- TaVP₂ [No. 25]: GGA-PBE electronic density of states near the Fermi level (within about 0.2 eV) 0.258 states/eV per atom
- YSc₄N₅ [No. 87]: r²SCAN lowest zone-center optical phonon frequency (negative if imaginary) 202.1 1/cm
- zincblende aluminum phosphide [No. 216], -0.75% uniaxial deformation along [001]: LDA theoretical lowest direct band-gap energy E_dir 3.194 eV [experimental value: unstrained AlP (F-43m): smallest direct gap = 3.6 eV (298 K)]
- Mg6MnNiO8 [P4/mmm]: r²SCAN magnetization M 0.19 μB per atom